First-principles data

At the SevenNet-l3i5 (machine-learned potential) level, Mg4ZnSe5 (I4/m) shows an energy of formation of -1.1 eV per atom. According to LDA, ScIr2NiB (P4/mmm) (remark: doubtful: it includes the strain energy of another functional's geometry) has an energy of formation of -0.7 eV per atom. At the HSE06 level, Be₂Zn₃CdTe₆ (P1) shows an energy of formation of -0.6 eV per atom. According to r2SCAN, BaZnOSe (Cmcm) has an energy of formation of -2.0 eV per atom. According to LDA, In₄Ga₃Sb₂As₅ (R3m) (remark: doubtful: it includes the strain energy of another functional's geometry) has an energy of formation of -0.2 eV per atom. According to LAK, Li₄Sr₃SnGeN₆ (Cm) (remark: doubtful: it includes the strain energy of another functional's geometry) has an energy of formation of -0.6 eV per atom. According to MACE-MPA-0 (machine-learned potential), La₄HfZr₃Ge₄ (C2/m) has an energy of formation of -0.7 eV per atom. At the MS2 level, HgZnSe₂ (P3m1) (remark: doubtful: it includes the strain energy of another functional's geometry) shows an energy of formation of -0.4 eV per atom. According to rVV10, TaBTe (R3̄m) has an energy of formation of -0.4 eV per atom. According to MACE-MPA-0 (machine-learned potential), HfRu2B2 (I4/mmm) has an energy of formation of -0.5 eV per atom. At the HSE06 level, SiGe₅ (P6₃mc) (remark: doubtful: it includes the strain energy of another functional's geometry) shows an energy of formation of 0.0 eV per atom. According to optB86b-vdW, NaLiBe2Bi2 (P-3m1) has an energy of formation of 0.0 eV per atom.